First-principles data

* Al vacancy close to the SiO₂/Al₀.₂₅Ga₀.₇₅N interface for the two polar orientations of Al₀.₂₅Ga₀.₇₅N, interface 2: N-polar Al₀.₂₅Ga₀.₇₅N(000-1) against SiO₂, site 3.9 Å into Al₀.₂₅Ga₀.₇₅N with 4 N neighbours: HISS (remark: one site in one model; a metastable level in HSE06; the defect moves or rebonds away from this site; not converged with the cell's size; the same calculation in HSE06 missed its lab check) transition level above valence band of Al0.25Ga0.75N (+3/+2) 1.52 eV
* Si2=N• dangling bond near the Si₃N₄/polar Al₀.₂₅Ga₀.₇₅N interfaces, interface 2, Al₀.₂₅Ga₀.₇₅N (000-1) (N face)/amorphous Si₃N₄, d = 1.8 Å into the Si₃N₄: HISS (remark: one site in one model; the same calculation in HSE06 missed its lab check) transition level above valence band of Al0.25Ga0.75N (0/-1) 2.09 eV
* vacant N site near the boundary between Al₂O₃ and Al₀.₂₅Ga₀.₇₅N(0001), 3.5-Å depth in Al₀.₂₅Ga₀.₇₅N relative to interface 2, (000-1) (N-polar) Al₀.₂₅Ga₀.₇₅N face adjoining Al₂O₃, bonded to 4 Ga atoms: r2SCAN (remark: one site in one model; a metastable level in HSE06; not converged with the cell's size; the same calculation in HSE06 missed its lab check) transition level above valence band of Al0.25Ga0.75N (+3/+2) 0.58 eV